Computed values

Within B2GP-PLYP-D3(BJ)//ωB97X-D3(BJ), the dissociation of GaF₂I into GaFI and F in the gas phase (remark: not checked against measurements) is found to have a 0 K bond dissociation energy of 5.08 eV.
atomic Cl adsorbed on Si-terminated NiSi2(111) precovered with 3.3 (EtCp) per nm² (1.54 nm² cell) was studied in rev-vdW-DF2 (remark: the layer rearranges into a lower form than its reference; the search may have missed a lower arrangement of the layer), where its d(Cl_ads–Si_surf), shortest equals 2.12 Å.